Calculations on triclinic K₂Pu₃O₈(SeO₃)₂ [P1̄, triclinic] with r2SCAN+U yield a mean atoms-in-molecules (AIM) basin volume for K of 20.1 Å³, a mean atoms-in-molecules (AIM) basin volume for Pu of 14.0 Å³, a mean atoms-in-molecules (AIM) basin volume for Se of 18.5 Å³ and a mean atoms-in-molecules (AIM) basin volume for O of 16.1 Å³.

With r2SCAN+rVV10, we obtain for tetragonal VSiTe [P4/nmm, tetragonal] a mean atoms-in-molecules (AIM) basin volume for V of 10.9 Å³, a mean atoms-in-molecules (AIM) basin volume for Si of 15.3 Å³ and a mean atoms-in-molecules (AIM) basin volume for Te of 31.5 Å³.

Calculations on orthorhombic KCe₂Se₄ [Imma, orthorhombic] with r2SCAN+rVV10 yield a mean atoms-in-molecules (AIM) basin volume for K of 20.7 Å³, a mean atoms-in-molecules (AIM) basin volume for Ce of 20.7 Å³ and a mean atoms-in-molecules (AIM) basin volume for Se of 40.7 Å³.

With r2SCAN+rVV10, we obtain for orthorhombic C₅H₈LiNO₄ [P2₁2₁2₁, orthorhombic] a mean atoms-in-molecules (AIM) basin volume for Li of 3.0 Å³, a mean atoms-in-molecules (AIM) basin volume for C of 7.0 Å³, a mean atoms-in-molecules (AIM) basin volume for O of 17.3 Å³, a mean atoms-in-molecules (AIM) basin volume for N of 14.0 Å³ and a mean atoms-in-molecules (AIM) basin volume for H of 4.6 Å³.

Calculations on orthorhombic Cs₂Li₂VTe₄ [C222, orthorhombic] with r2SCAN+rVV10 yield a mean atoms-in-molecules (AIM) basin volume for Cs of 39.9 Å³, a mean atoms-in-molecules (AIM) basin volume for Li of 4.0 Å³, a mean atoms-in-molecules (AIM) basin volume for V of 13.2 Å³ and a mean atoms-in-molecules (AIM) basin volume for Te of 54.3 Å³.

With DFT-r2SCAN, we obtain for tetragonal V₅W₂Al [I4/mmm, tetragonal] a mean atoms-in-molecules (AIM) basin volume for V of 11.6 Å³, a mean atoms-in-molecules (AIM) basin volume for W of 20.6 Å³ and a mean atoms-in-molecules (AIM) basin volume for Al of 13.1 Å³.

Calculations on MgIrSb [F-43m] with DFT-r2SCAN yield a mean atoms-in-molecules (AIM) basin volume for Mg of 5.8 Å³, a mean atoms-in-molecules (AIM) basin volume for Ir of 29.2 Å³ and a mean atoms-in-molecules (AIM) basin volume for Sb of 25.1 Å³.

With DFT-r2SCAN, we obtain for orthorhombic Mg₆ZnGa₂ [Immm, orthorhombic] a mean atoms-in-molecules (AIM) basin volume for Mg of 8.8 Å³, a mean atoms-in-molecules (AIM) basin volume for Zn of 47.3 Å³ and a mean atoms-in-molecules (AIM) basin volume for Ga of 50.1 Å³.

With DFT-r2SCAN, we obtain for orthorhombic Y₂Ni₃ [Fdd2, orthorhombic] a mean atoms-in-molecules (AIM) basin volume for Y of 15.9 Å³ and a mean atoms-in-molecules (AIM) basin volume for Ni of 18.3 Å³.

Calculations on La3Ag2Zn [P4/mmm] with DFT-r2SCAN yield a mean atoms-in-molecules (AIM) basin volume for La of 25.2 Å³, a mean atoms-in-molecules (AIM) basin volume for Ag of 30.5 Å³ and a mean atoms-in-molecules (AIM) basin volume for Zn of 27.0 Å³.

Calculations on orthorhombic RaSbO₂Br [Cmcm, orthorhombic] with DFT-r2SCAN yield a mean atoms-in-molecules (AIM) basin volume for Ra of 29.2 Å³, a mean atoms-in-molecules (AIM) basin volume for Sb of 21.8 Å³, a mean atoms-in-molecules (AIM) basin volume for O of 15.4 Å³ and a mean atoms-in-molecules (AIM) basin volume for Br of 37.8 Å³.

With r2SCAN+U, we obtain for tetragonal BiFe(AsO₄)₂ [I4̄m2, tetragonal] a mean atoms-in-molecules (AIM) basin volume for Bi of 15.0 Å³, a mean atoms-in-molecules (AIM) basin volume for Fe of 8.5 Å³, a mean atoms-in-molecules (AIM) basin volume for As of 7.9 Å³ and a mean atoms-in-molecules (AIM) basin volume for O of 14.1 Å³.